{"compound": "Ru(0001), with a quarter layer of O in hcp hollows (2×2)", "system": "C atom (bonded to H, 2 C and Co; one of 5 alike) of intact adsorbed CoCp(CO)2, coverage 0.99 per nm²", "method": "RPBE ΔSCF on r²SCAN+rVV10 geometries", "remark": "its lab check passed, but had no case like this", "C 1s binding energy (referenced to the Fermi level, calibrated to one measured line) [eV]": 284.50}
{"compound": "bare alpha-Al2O3 (0001)", "system": "C atom (bonded to H, 2 C and N; one of 2 alike) of intact adsorbed SiH3(NiPr2), coverage 0.73 per nm²", "method": "r²SCAN ΔSCF on r²SCAN+rVV10 geometries", "remark": "its lab check passed, but had no case like this; at best metastable, as a reacted form is lower", "C 1s core-level binding energy (CLBE, from the surface's pre-adsorption vacuum level, aligned to one measured peak) [eV]": 291.20}
{"compound": "bare (111)-oriented iridium surface", "system": "C atom (in C2H6N; bonded to 3 H and N; one of 2 alike) of reacted ZrCp(NMe2)3 (split into C9H17N2Zr (on Ir) and C2H6N (on Ir)), coverage 0.98 per nm²", "method": "RPBE ΔSCF on r²SCAN+rVV10 geometries", "remark": "its lab check passed, but had no case like this; other products may be lower", "C 1s binding energy (referenced to the Fermi level, calibrated to one measured line) [eV]": 285.06}
{"compound": "hydroxylated monoclinic HfO2(-111) surface (2.3 terminal OH/nm², 2.3 bridging OH/nm²)", "system": "C atom (in C4H10O3P; bonded to 2 H and 2 C; one of 2 alike) of reacted BuPO3H2 (split into C4H10O3P (on Hf) and H (on O)), coverage 0.76 per nm²", "method": "HSE06 ΔSCF on r²SCAN+rVV10 geometries", "remark": "its lab check passed, but had no case like this; other products may be lower", "C 1s core-level binding energy (CLBE, from the surface's pre-adsorption vacuum level, aligned to one measured peak) [eV]": 290.52}